First-principles data

Compound, Space group, Case, Functional, Remark, Result
the reaction cyclo[CH2CH2CHCHCH]* → CpH* + H* on Si-terminated MnP-type RhSi(011) (axes b < a < c), -, -, r²SCAN+rVV10//rev-vdW-DF2, the same calculation in rev-vdW-DF2 missed its lab check, barrier height from the adsorbed reactant to the transition state 0.96 eV
α-In2Se3-type monolayer of In2Se3 in its polar form, -, "the polar form is taken with its fourfold metal below and sixfold above, doped by two symmetric gates, carriers at 300 K, atoms held fixed", r²SCAN+rVV10, not checked against measurements; rough if the carriers fill a light pocket, Fermi level position with respect to the VBM for 10×10¹³ holes/cm² -38 meV; Fermi level position with respect to the VBM for 3×10¹³ holes/cm² 11 meV; Fermi level position with respect to the VBM for 1×10¹³ holes/cm² 44 meV; Fermi energy measured from the conduction band edge at a sheet electron density of 1×10¹³ cm⁻² 102 meV; Fermi energy measured from the conduction band edge at a sheet electron density of 3×10¹³ cm⁻² 300 meV
the reaction CHCHO* → C2H2* + O* on W(110), -, -, harmonic transition-state theory on rev-vdW-DF2, this method missed its lab check on barriers, "log10 of the forward rate constant in s⁻¹ at 200 °C 11.2; log10 of the forward rate constant in s⁻¹ at 300 °C 11.5; log10 of the forward rate constant in s⁻¹ at 400 °C 11.7; log10 k_b (s⁻¹ per site, unit coverages) at 300 °C -11.6"
transformation of surface-bound Ti(NH2)Br3 into surface-bound Ti(HBr)(NH)Br2 on the nitrogen/titanium-terminated (100) face of TiN, -, -, optB88-vdW//rev-vdW-DF2, the same calculation in rev-vdW-DF2 missed its lab check, barrier height from the adsorbed reactant to the transition state 2.89 eV
CdTe (cadmium telluride), F-43m, "coherent twin interface on the (111) plane, rotation-type twin, free-carrier density 10×10²⁰ e⁻/cm³", HSE06 on r²SCAN geometries, not checked against measurements; the cell has little or no gap, fault energy per unit area 10.6 mJ/m²
periclase (magnesium oxide), -, "carbon dopant on an oxygen site, charge +2, spin 1, about C2v symmetry, nucleus: C with 1 O at 1.39 Å and 4 Mg at 2.10 to 2.30 Å, part of the defect and with the most spin", HSE, this charge is never the stable one, smallest-magnitude principal component of the carbon-13 HFC tensor -22.4 MHz; middle principal component of the carbon-13 HFC tensor (ordered by magnitude) 85.4 MHz; ¹³C hyperfine principal value A_zz (largest in magnitude) 87.7 MHz; core-polarization correction to the ¹³C Fermi-contact hyperfine coupling -79.2 MHz
inward diffusion of O at the Si-terminated TaSi2(10-12) surface, -, "the most weakly bound atom of an adsorbed layer of 4.9 O atoms/nm² (5 per cell), with the others left on the surface, from its most stable site on the surface to that up to 2.15 Å deep", RPBE + harmonic transition-state theory on rescaled rev-vdW-DF2 geometries and vibrations, not checked against measurements; the saddle leads to a state with a displaced host atom, log₁₀ rate constant (s⁻¹) at 200 °C -3.5; log₁₀ rate constant (s⁻¹) at 300 °C -0.6; log₁₀ rate constant (s⁻¹) at 400 °C 1.4
3C-silicon carbide, -, "chromium dopant on a carbon site, q = +1, spin moment 3 μB, Cr relaxed off-site into an interstitial-vacancy-like configuration, without phonon-carrier scattering", HSE06 (partly with r²SCAN force constants) + T-matrix and Boltzmann transport, the same calculation in r2SCAN missed its lab check on dopants that give free carriers; the defect's scattering is probably a little low; leaves out scattering by the defect's spin or reorientation; may not be converged in the phonon mesh, defect concentration n_d that lowers κ_L by 10% at 300 K 1.9e+18 cm^-3; defect concentration n_d that lowers κ_L by 50% at 300 K 3.3e+19 cm^-3